First-principles data

The reaction Mo(NtBu)2(NMe2)2 → Mo(NtBu)(NMe2)2* + NtBu* (Mo(NtBu)2(NMe2)2 = bis(tert-butylimido)bis(dimethylamido)molybdenum) on clean tungsten (110) surface (10 Pa gas pressure, 1.48 nm² cell) was studied in transition-state theory on optB88-vdW//r2SCAN+rVV10 (remark: r2SCAN+rVV10 missed its lab check on sticking probabilities; other bonds change too; the saddle covers only part of the step; with estimated vibrations), where its log₁₀ of the net reaction rate per surface site (s⁻¹) at 150 °C, side reactions ignored equals 4.2, its log₁₀ of the net reaction rate per surface site (s⁻¹) at 250 °C, side reactions ignored equals 4.1, its log₁₀ of the net reaction rate per surface site (s⁻¹) at 350 °C, side reactions ignored equals 4.1 and its log₁₀ of the net reaction rate per surface site (s⁻¹) at 450 °C, side reactions ignored equals 4.0.
Within transition-state theory on rev-vdW-DF2//r2SCAN+rVV10, the reaction O-H* + HfCl4 → O-HfCl3* + HCl at a full inhibitor layer of 3-hexyne (bound by hexyne + H* → C6H11*; 2.8 per nm²), less one molecule per cell, on native copper oxide modeled as Cu2O(100) with 5.6 bridging OH nm⁻² (10 Pa gas pressure, 1.43 nm² cell) (remark: not checked against measurements; an unconfirmed saddle; other bonds change too; with estimated vibrations) is found to have a log₁₀ of the net reaction rate per surface site (s⁻¹) at 150 °C, side reactions ignored of 4.2, a log₁₀ of the net reaction rate per surface site (s⁻¹) at 250 °C, side reactions ignored of 4.1 and a log₁₀ of the net reaction rate per surface site (s⁻¹) at 350 °C, side reactions ignored of 4.1.
Within transition-state theory on rev-vdW-DF2//r2SCAN+rVV10, the reaction WCl5 → WCl3* + Cl* + Cl* (in which further bonds part too) on bare Ru(0001) (1.01 nm² cell, gas at 10 Pa) (remark: this method missed its lab check on sticking probabilities; other bonds change too) is found to have a log₁₀ of the net reaction rate per surface site (s⁻¹) at 150 °C, side reactions ignored of 4.1, a log₁₀ of the net reaction rate per surface site (s⁻¹) at 250 °C, side reactions ignored of 4.1, a log₁₀ of the net reaction rate per surface site (s⁻¹) at 350 °C, side reactions ignored of 4.0 and a log₁₀ of the net reaction rate per surface site (s⁻¹) at 450 °C, side reactions ignored of 4.0.
The reaction Ru(EtCp)2 → Ru(EtCp)* + EtCp* (Ru(EtCp)2 = bis(ethylcyclopentadienyl)ruthenium) on amorphous TiO2 with 4.1×10¹⁴ OH/cm² (10 Pa gas pressure, 1.46 nm² cell) was studied in transition-state theory on HSE06-D3(BJ)//r2SCAN+rVV10 (remark: r2SCAN+rVV10 missed its lab check on sticking probabilities; a higher saddle may lie on the way; one patch of a glass that a learned potential made; the product can fall back, so it assumes a further step that takes 1 s; the saddle covers only part of the step; the saddle may be that of another motion; with estimated vibrations), where its log₁₀ of the net reaction rate per surface site (s⁻¹) at 150 °C, side reactions ignored equals -28.3, its log₁₀ of the net reaction rate per surface site (s⁻¹) at 250 °C, side reactions ignored equals -21.2, its log₁₀ of the net reaction rate per surface site (s⁻¹) at 350 °C, side reactions ignored equals -19.6 and its log₁₀ of the net reaction rate per surface site (s⁻¹) at 450 °C, side reactions ignored equals -18.9.
Within transition-state theory on HSE06-D3(BJ)//r2SCAN+rVV10, the reaction [C5H7O2]* + Mo(CO)6 → [C5H7O2]Mo(CO)5* + CO at a full inhibitor layer of acetylacetone (enol) (bound by Hacac + NH2* → C5H7O2* + NH3; 3.4 per nm²), less one molecule per cell, on a-Si3N4 with an areal density of 4.3 per nm² for NH2 and 4.3 per nm² for NH (10 Pa gas pressure, 1.16 nm² cell) (remark: not checked against measurements; an unconfirmed saddle; its edge-sharing tetrahedra may be unusually reactive; one patch of a glass that a learned potential made; the slab has a lower form; with estimated vibrations) is found to have a log₁₀ of the net reaction rate per surface site (s⁻¹) at 150 °C, side reactions ignored of -9.6, a log₁₀ of the net reaction rate per surface site (s⁻¹) at 250 °C, side reactions ignored of -7.8 and a log₁₀ of the net reaction rate per surface site (s⁻¹) at 350 °C, side reactions ignored of -6.5.
The reaction O-H* + Ru(EtCp)(NC4H4) → O-Ru(EtCp)* + pyrrole (Ru(EtCp)(NC4H4) = (ethylcyclopentadienyl)(pyrrolyl)ruthenium) at a full inhibitor layer of acetic acid (bound by AcOH + OH* → C2H3O2* + H2O; 3.4 per nm²) on amorphous SiO2 with 4.1×10¹⁴ OH/cm² (10 Pa gas pressure, 1.45 nm² cell) was studied in transition-state theory on optB88-vdW//r2SCAN+rVV10 (remark: not checked against measurements; from a constrained structure, not a true saddle; one patch of a glass that a learned potential made; the separated products may be too high; the slab has a lower form; with estimated vibrations), where its log₁₀ of the net reaction rate per surface site (s⁻¹) at 150 °C, side reactions ignored equals -18.4, its log₁₀ of the net reaction rate per surface site (s⁻¹) at 250 °C, side reactions ignored equals -15.3 and its log₁₀ of the net reaction rate per surface site (s⁻¹) at 350 °C, side reactions ignored equals -13.2.
The reaction N-H* + MoCl5 → N-MoCl4* + HCl on NH-terminated TiN(111) (a full NH monolayer on the sites of the next N layer) (10 Pa gas pressure, 0.93 nm² cell) was studied in transition-state theory on rev-vdW-DF2//r2SCAN+rVV10 (remark: this method missed its lab check on sticking probabilities; a lower path may exist; crowded by its periodic images; the adsorbed molecule is an ion), where its log₁₀ of the net reaction rate per surface site (s⁻¹) at 150 °C, side reactions ignored equals -5.6, its log₁₀ of the net reaction rate per surface site (s⁻¹) at 250 °C, side reactions ignored equals -2.3, its log₁₀ of the net reaction rate per surface site (s⁻¹) at 350 °C, side reactions ignored equals 0.0 and its log₁₀ of the net reaction rate per surface site (s⁻¹) at 450 °C, side reactions ignored equals 1.1.
The reaction Mo(CO)6 → Mo(CO)6* (between the inhibitors) at a full inhibitor layer of trimethylamine (bound by NMe3 → C3H8N* + ½ H2; 3.3 per nm²) on clean molybdenum (110) surface (10 Pa gas pressure, 1.54 nm² cell) was studied in transition-state theory on optB88-vdW//r2SCAN+rVV10 (remark: not checked against measurements; from a constrained structure, not a true saddle; the top may be a constrained point on the way into the layer; with estimated vibrations), where its log₁₀ of the net reaction rate per surface site (s⁻¹) at 150 °C, side reactions ignored equals 0.2, its log₁₀ of the net reaction rate per surface site (s⁻¹) at 250 °C, side reactions ignored equals -0.2 and its log₁₀ of the net reaction rate per surface site (s⁻¹) at 350 °C, side reactions ignored equals -0.4.
Within transition-state theory on optB88-vdW//r2SCAN+rVV10, the reaction C4H4N* + H* → pyrrole at a full inhibitor layer of pyrrole (bound by pyrrole + OH* → C4H4N* + H2O; 3.3 per nm²) on amorphous HfO2 with 6.7×10¹⁴ OH/cm² (1.19 nm² supercell) (remark: r2SCAN+rVV10 missed its lab check on layers' densities and losses; one patch of a glass that a learned potential made; the loss may only thin the layer) is found to have a log₁₀ of the net reaction rate per surface site (s⁻¹) at 150 °C, side reactions ignored of 5.8, a log₁₀ of the net reaction rate per surface site (s⁻¹) at 250 °C, side reactions ignored of 7.8, a log₁₀ of the net reaction rate per surface site (s⁻¹) at 350 °C, side reactions ignored of 9.1 and a log₁₀ of the net reaction rate per surface site (s⁻¹) at 450 °C, side reactions ignored of 9.8.
The reaction SiMe3(NMe2) → SiC5H15N(H)* (in which the surface's O-H bond parts, with what it took from the surface in brackets; SiMe3(NMe2) = (dimethylamino)trimethylsilane) on amorphous Ta2O5 with 4.7 OH per nm² (1.27 nm² cell, gas at 10 Pa) was studied in transition-state theory on ωB97M-V//r2SCAN+rVV10 (remark: r2SCAN+rVV10 missed its lab check on sticking probabilities; no saddle was found; one patch of a glass that a learned potential made; the product can fall back, so it assumes a further step that takes 1 s; the slab has a lower form), where its log₁₀ of the net reaction rate per surface site (s⁻¹) at 150 °C, side reactions ignored equals 1.0, its log₁₀ of the net reaction rate per surface site (s⁻¹) at 250 °C, side reactions ignored equals -1.9, its log₁₀ of the net reaction rate per surface site (s⁻¹) at 350 °C, side reactions ignored equals -3.9 and its log₁₀ of the net reaction rate per surface site (s⁻¹) at 450 °C, side reactions ignored equals -5.3.
Within transition-state theory on optB88-vdW//r2SCAN+rVV10, the reaction BuPO3H2 → O2P(OH)Bu* + H* (by O-H scission; BuPO3H2 = butylphosphonic acid) on amorphous MoO3 with 4.1 OH per nm² (a model of molybdenum's native oxide) (1.46 nm² cell, gas at 10 Pa) (remark: r2SCAN+rVV10 missed its lab check on sticking probabilities; a higher saddle may lie on the way; no saddle was found; one patch of a glass that a learned potential made; the path is probably at a poor site; the product can fall back, so it assumes a further step that takes 1 s) is found to have a log₁₀ of the net reaction rate per surface site (s⁻¹) at 150 °C, side reactions ignored of -5.4, a log₁₀ of the net reaction rate per surface site (s⁻¹) at 250 °C, side reactions ignored of -4.5, a log₁₀ of the net reaction rate per surface site (s⁻¹) at 350 °C, side reactions ignored of -5.2 and a log₁₀ of the net reaction rate per surface site (s⁻¹) at 450 °C, side reactions ignored of -6.8.
Within transition-state theory on optB88-vdW//r2SCAN+rVV10, the reaction Si-H* + Ru(cymene)(chd) → Si-Ru(chd)(cymene·H)* (Ru(cymene)(chd) = (1,3-cyclohexadiene)(p-cymene)ruthenium) on Si(100)-(2×1), with one H on each dimer atom (1.18 nm² cell, gas at 10 Pa) (remark: r2SCAN+rVV10 missed its lab check on sticking probabilities; a higher saddle may lie on the way; a lower path may exist; crowded by its periodic images; the product can fall back, so it assumes a further step that takes 1 s; the product is barely a minimum; with estimated vibrations) is found to have a log₁₀ of the net reaction rate per surface site (s⁻¹) at 150 °C, side reactions ignored of -15.7, a log₁₀ of the net reaction rate per surface site (s⁻¹) at 250 °C, side reactions ignored of -15.4, a log₁₀ of the net reaction rate per surface site (s⁻¹) at 350 °C, side reactions ignored of -15.3 and a log₁₀ of the net reaction rate per surface site (s⁻¹) at 450 °C, side reactions ignored of -15.1.
The reaction [C4H9S]* + Hf(OtBu)4 → OtBu* + [C4H9S]Hf(OtBu)3* (Hf(OtBu)4 = tetrakis(tert-butoxo)hafnium) at a full inhibitor layer of butanethiol (bound by BuSH → C4H9S* + ½ H2; 6.1 per nm²) on clean copper (111) surface (10 Pa gas pressure, 1.48 nm² cell) was studied in transition-state theory on optB88-vdW//r2SCAN+rVV10 (remark: not checked against measurements; a higher saddle may lie on the way; a product has no bond to the surface, and might desorb; a surface atom is drawn up, over an unknown barrier; an inhibitor lifts off the surface, over an unknown barrier; an unconfirmed saddle; the product can fall back, so it assumes a further step that takes 1 s; with estimated vibrations), where its log₁₀ of the net reaction rate per surface site (s⁻¹) at 150 °C, side reactions ignored equals -32.2, its log₁₀ of the net reaction rate per surface site (s⁻¹) at 250 °C, side reactions ignored equals -29.1 and its log₁₀ of the net reaction rate per surface site (s⁻¹) at 350 °C, side reactions ignored equals -27.0.
The reaction MoO2Cl2 → MoO2Cl* + Cl* at a full inhibitor layer of (dimethylamino)trimethylsilane (bound by SiMe3(NMe2) + H* → SiC3H9* + C2H7N; 3.4 per nm²), less one molecule per cell, on amorphous InGaZnO4 with 6.9×10¹⁴ OH/cm² (10 Pa gas pressure, 1.16 nm² cell) was studied in transition-state theory on rev-vdW-DF2//r2SCAN+rVV10 (remark: not checked against measurements; one patch of a glass that a learned potential made; the product can fall back, so it assumes a further step that takes 1 s; the slab has a lower form; with estimated vibrations), where its log₁₀ of the net reaction rate per surface site (s⁻¹) at 250 °C, side reactions ignored equals 0.0, its log₁₀ of the net reaction rate per surface site (s⁻¹) at 400 °C, side reactions ignored equals -2.9 and its log₁₀ of the net reaction rate per surface site (s⁻¹) at 550 °C, side reactions ignored equals -4.7.
The reaction CoCp(CO)2 → Co(CO)2* + C5H5* (CoCp(CO)2 = dicarbonyl(cyclopentadienyl)cobalt) on amorphous Al2O3 with 7.2×10¹⁴ OH/cm² (10 Pa gas pressure, 1.11 nm² cell) was studied in transition-state theory on optB88-vdW//r2SCAN+rVV10 (remark: r2SCAN+rVV10 missed its lab check on sticking probabilities; a higher saddle may lie on the way; includes a surface proton's move; one patch of a glass that a learned potential made; other bonds change too; the product can fall back, so it assumes a further step that takes 1 s; the product is barely a minimum; the saddle covers only part of the step; the slab has a lower form; with estimated vibrations), where its log₁₀ of the net reaction rate per surface site (s⁻¹) at 150 °C, side reactions ignored equals -28.4, its log₁₀ of the net reaction rate per surface site (s⁻¹) at 250 °C, side reactions ignored equals -25.7, its log₁₀ of the net reaction rate per surface site (s⁻¹) at 350 °C, side reactions ignored equals -23.8 and its log₁₀ of the net reaction rate per surface site (s⁻¹) at 450 °C, side reactions ignored equals -22.5.
The reaction Ru(tmm)(CO)3 → Ru(tmm)(CO)2* + CO (Ru(tmm)(CO)3 = tricarbonyl(trimethylenemethane)ruthenium) at a full inhibitor layer of (dimethylamino)trimethylsilane (bound by SiMe3(NMe2) + H* → SiC3H9* + C2H7N; 2.5 per nm²), less one molecule per cell, on amorphous Si2N2O with 1.7 NH2, 3.4 OH and 3.4 NH per nm² (1.18 nm² cell, gas at 10 Pa) was studied in transition-state theory on r2SCAN+rVV10 (remark: not checked against measurements; its edge-sharing tetrahedra may be unusually reactive; one patch of a glass that a learned potential made; the slab has a lower form; with estimated vibrations), where its log₁₀ of the net reaction rate per surface site (s⁻¹) at 150 °C, side reactions ignored equals -15.9, its log₁₀ of the net reaction rate per surface site (s⁻¹) at 250 °C, side reactions ignored equals -12.9 and its log₁₀ of the net reaction rate per surface site (s⁻¹) at 350 °C, side reactions ignored equals -10.8.